Computed values

Compound, Case, Method, Remark, "Solute segregation energy at the fracture surface, lowest-energy site of both surfaces, relative to a substitutional site in bulk Mo (negative means attraction to the surface) [eV]"
Hf at the Σ13 (510)[001] symmetric tilt grain boundary in bcc Mo, one solute atom per 0.76 nm², DFT (r2SCAN), not checked against measurements, -0.86